DFT results

WC predicts that ZrNbAl<sub>6</sub> (Cmmm) has an average DOS within approximately ±0.2 eV of the Fermi level of 0.274 states/eV per atom.

SevenNet-l3i5+D3(BJ) (machine-learned potential) gives ZrTiGe2O8 (I-4) an atomic volume of 10 Å3/atom.

GGA-PBEsol gives La<sub>2</sub>NbVO<sub>8</sub> (I-4m2) an average electron effective mass of 1.42 m_0.

GGA-PBEsol gives ordered GeAs<sub>0.5</sub>P<sub>0.5</sub> (I4<sub>1</sub>md) an atomic volume of 19 Å3/atom.

r2SCAN+SOC predicts that RbCO<sub>3</sub> (R-3c) (remark: doubtful: the average over energy may be far from the value at the Fermi level itself, and can even change the other way) has an average DOS within approximately ±0.2 eV of the Fermi level of 1.104 states/eV per atom.

MACE-MPA-0 (machine-learned potential) predicts that ordered Si<sub>0.5</sub>Sn<sub>0.5</sub> (P6<sub>3</sub>mc) has an atomic volume of 27 Å3/atom.

HSE gives Cu<sub>2</sub>CdSnSSe<sub>3</sub> (Cm) a calculated min. direct gap of 0.819 eV.

HSE gives Ti<sub>4</sub>Cd<sub>3</sub> (P6/mmm) an average DOS within approximately ±0.2 eV of the Fermi level of 0.684 states/eV per atom, a spin polarisation in the vicinity of the Fermi level of -5.59 % and a highest spin moment of any atom of 0.942 μ_B.

GGA-PBEsol gives Nb2GaC (R-3m) an ab-plane ρ × λ of 11.81 10⁻¹⁶ Ω m² and a ρ<sub>0</sub> × λ (∥ c) of 11.75 10⁻¹⁶ Ω m².

r²SCAN predicts that Zr<sub>3</sub>AgZn<sub>2</sub> (P4/mmm) (-1.6% biaxial strain in the (001) plane) (remark: without LO-TO splitting) has a highest phonon wavenumber at q = 0 (without LO–TO splitting) of 189 cm⁻¹.

r²SCAN gives LaMoN<sub>2</sub> (P4/mmm) a calculated band gap of 0.0 eV.

GGA-PBEsol gives WGe<sub>2</sub> (I4/mmm) (+0.75% uniaxial strain along [100]) an atomic volume of 15 Å3/atom.